With r²SCAN on HSE06 geometries, we obtain for N on C's site next to interstitial F in 4H-SiC (P63mc) (4H polytype, charge +1, spin 1/2, on the quasi-cubic site of C, about Cs symmetry, nucleus: C with 4 Si at 1.88 to 1.92 Å, 3.12 Å from the atom with the most spin, mean of 2 alike) (remark: this charge is never the stable one) an atomic spin population (Voronoi partitioning) of 0.012 electrons.
With optB88-vdW//rev-vdW-DF2, we obtain for SiClF* → SiF* + Cl* on the Si-terminated Mo$_3$Si(110) surface (remark: the same calculation in rev-vdW-DF2 missed its lab check) an activation energy from the adsorbed reactant of 0.46 eV.
Calculations on a Zn atom (bonded to 4 O; 2.18 Å from the defect) at an O vacancy (charge +2; the missing O was bonded to 3 In and 2 Zn; nearest metals Zn at 2.2 Å, In at 2.4 Å, In at 2.4 Å, Zn at 2.4 Å and In at 2.6 Å) in amorphous indium zinc oxide with an atomic In:Zn ratio of 1:2 with LAK on r²SCAN geometries (remark: such values missed their lab check; a learned potential made the glass) yield a ⁶⁷Zn C_Q of -12.8 MHz.
Calculations on a C atom (bonded to H and 2 C; one of 5 alike) of intact adsorbed aniline on amorphous HfO$_2$ surface with OH at an areal density of 6.7 nm⁻² (at a coverage of 0.84/nm²) with HSE06 ΔSCF on r²SCAN+rVV10 geometries (remark: not checked against measurements; one small patch, and a learned potential made the glass) yield a core-level C 1s binding-energy shift (relative to C bonded to H and 2 C in gaseous aniline, 1.39 and 1.40 Å from its heavy neighbours) of -0.37 eV.
With RPBE ΔSCF on r²SCAN+rVV10 geometries, we obtain for an N atom (bonded to 2 C and Ti; one of 2 alike) of intact adsorbed Ti(NMe2)4 on clean NiAl(110) slab (at a coverage of 1.08/nm²) (remark: not checked against measurements; the hole is probably overscreened in this small cell) a N 1s binding energy shift with respect to N bound to 2 C and one Ti in gas-phase TDMAT (work function of the adsorbate-free surface added) of 0.07 eV.
With r²SCAN with semicore states, we obtain for an O atom (bonded to 1 In and 2 Zn at 1.90 to 2.08 Å) in a-InGaZnO$_4$ (low density, 4.75 g/cc) (no defects, quench #3) (remark: such values missed their lab check; a learned potential made the glass) a ¹⁷O QCC (C_Q) of 3.95 MHz.
Calculations on the reaction SiCl2* → SiCl* + Cl* on Ru(0001) with harmonic transition-state theory on optB88-vdW//rev-vdW-DF2 (remark: the same calculation in rev-vdW-DF2 missed its lab check on barriers) yield a log10 of the forward rate constant in s⁻¹ at 200 °C of 11.6, a log10 of the forward rate constant in s⁻¹ at 300 °C of 11.8, a log10 of the forward rate constant in s⁻¹ at 400 °C of 11.9, a log10(k$_{rev}$/s⁻¹) at 300 °C, per site at unit coverages of 5.3 and a log₁₀ of the surface reaction probability per collision from the gas phase at 300 °C of 0.0.
Calculations on SiO$_2$ (P3$_1$21) (low-quartz structure, tension ∥ [2-1-10], all other σ$_{ij}$ = 0) with r2SCAN meta-GGA yield a volume change at 1% tensile strain of 0.7 %, a volume change at 2.5% tensile strain of 1.8 %, a volume change at 5% tensile strain of 3.6 %, a volume change at 7.5% tensile strain of 5.2 %, a volume change at 10% tensile strain of 6.4 % and a volume change at 12.5% tensile strain of 7.5 %.